DFT results

W5Ir4Ni (P4/mmm), (101) slab, 10.8 Å film
functional: PET-OMat-S (machine-learned potential)
surface energy σ: 2.96 J m⁻²

NiAs-type cobalt monoantimonide (P6_3/mmc), (11-20) slab, 3.8 Å film
functional: SevenNet-0 (machine-learned potential)
surface energy σ: 0.91 J m⁻²

Cu2ZrSSeTe (C2/m), (001) slab, 21.1 Å film
functional: DFT (PBEsol)
surface energy σ: 0.43 J m⁻²

Ta2W2Mo (R-3m), (11-20) slab, 9.0 Å film
functional: DFT (LDA)
remark: doubtful: it includes the strain energy of another functional's geometry
surface energy σ: 3.43 J m⁻²

V6Ga2C (I4/mmm), (101) surface, 8.8 Å film
functional: DFT (PBEsol)
surface energy σ: 2.47 J m⁻²

InGaAs2 (P-4m2), (100) surface, 14.5 Å film
functional: AM05
remark: doubtful: it includes the strain energy of another functional's geometry
surface energy σ: 0.54 J m⁻²

Al5PSb4 (R3m), (11-20) slab, 6.4 Å film
functional: DFT (LDA)
remark: doubtful: it includes the strain energy of another functional's geometry
surface energy σ: 0.76 J m⁻²

BaNi2SnSb (P4/nmm), (100) surface, 9.0 Å film
functional: PET-OMat-S (machine-learned potential)
surface energy σ: 0.64 J m⁻²

WPtNi (I4mm), (110) surface, 7.7 Å film
functional: DFT (r2SCAN)
surface energy σ: 2.79 J m⁻²

WMo6 (I4/mmm), (101) slab, 9.3 Å film
functional: DFT (r2SCAN)
surface energy σ: 3.52 J m⁻²

TaW4 (I4/m), (100) slab, 10.7 Å film
functional: r²SCAN+SOC
remark: doubtful: it includes the strain energy of another functional's geometry
surface energy σ: 3.89 J m⁻²

double perovskite Sr2CoOsO6 (I4/m), (100) slab, 5.5 Å film
functional: DFT (r2SCAN)
surface energy σ: 1.17 J m⁻²

BaAs2Te2Se6 (P-1), (110) slab, 4.3 Å film
functional: DFT (r2SCAN)
surface energy σ: 0.16 J m⁻²

Sc7Co2S2 (Imm2), (010) slab, 20.3 Å film
functional: DFT (LDA)
remark: doubtful: it includes the strain energy of another functional's geometry
surface energy σ: 2.00 J m⁻²

MoRu (C2), (100) slab, 3.5 Å film
functional: vdW-DF-cx
remark: doubtful: it includes the strain energy of another functional's geometry
surface energy σ: 3.34 J m⁻²

YNi2SiP (I4mm), (100) slab, 3.9 Å film
functional: DFT (PBEsol)
surface energy σ: 1.86 J m⁻²

Cd2Zn3S2Se3 (R3m), (11-20) surface, 6.0 Å film
functional: PET-OMAD-S (machine-learned potential)
surface energy σ: 0.39 J m⁻²

GaAl2P2Sb (I-4m2), (100) surface, 10.0 Å film
functional: DFT (LDA)
remark: doubtful: it includes the strain energy of another functional's geometry
surface energy σ: 0.84 J m⁻²

TiWB2 (Amm2), (110) slab, 6.6 Å film
functional: PET-MAD-S 1.6 (machine-learned potential)
surface energy σ: 3.39 J m⁻²

DyAu2Al2 (P4/nmm), (100) slab, 4.3 Å film
functional: DFT (PBEsol)
surface energy σ: 1.23 J m⁻²

Rb4KI5 (I4/mmm), (001) slab, 18.1 Å film
functional: DFT (PBEsol)
surface energy σ: 0.09 J m⁻²

CoPt2Ni4 (R3m), (11-20) slab, 6.5 Å film
functional: DFT (PBEsol)
surface energy σ: 2.34 J m⁻²

ZnAl3 (C2/m), (010) surface, 4.2 Å film
functional: vdW-DF3-opt1
remark: doubtful: it includes the strain energy of another functional's geometry
surface energy σ: 1.07 J m⁻²

Hf2PtGa2 (C2/m), (100) surface, 9.0 Å film
functional: SG4
remark: doubtful: it includes the strain energy of another functional's geometry
surface energy σ: 2.10 J m⁻²

CdSn3Se4 (R-3m), (10-10) slab, 6.0 Å film
functional: DFT (r2SCAN)
remark: doubtful: it includes the strain energy of another functional's geometry
surface energy σ: 0.29 J m⁻²

V7Mo2 (C2/m), (100) surface, 9.0 Å film
functional: PET-OMAD-S (machine-learned potential)
surface energy σ: 3.00 J m⁻²

MgCd3S2Se2 (R3m), (11-20) surface, 8.4 Å film
functional: HSE03
remark: doubtful: it includes the strain energy of another functional's geometry
surface energy σ: 0.36 J m⁻²

CeRuSi3 (I4mm), (100) slab, 8.3 Å film
functional: r²SCAN+SOC
remark: doubtful: it includes the strain energy of another functional's geometry
surface energy σ: 1.49 J m⁻²

Zr2Ni2Sn (P4_2/mnm), (100) slab, 3.5 Å film
functional: HSEsol
remark: doubtful: it includes the strain energy of another functional's geometry
surface energy σ: 2.17 J m⁻²

NbPt2 (I4/mmm), (110) slab, 7.2 Å film
functional: r²SCAN+rVV10+SOC
remark: doubtful: it includes the strain energy of another functional's geometry
surface energy σ: 2.13 J m⁻²

Pd4AuIn (C2/m), (100) surface, 16.8 Å film
functional: DFT (LDA)
remark: doubtful: it includes the strain energy of another functional's geometry
surface energy σ: 1.93 J m⁻²

Pd4Au3 (Immm), (010) slab, 9.9 Å film
functional: BEEF-vdW
remark: doubtful: it includes the strain energy of another functional's geometry
surface energy σ: 1.27 J m⁻²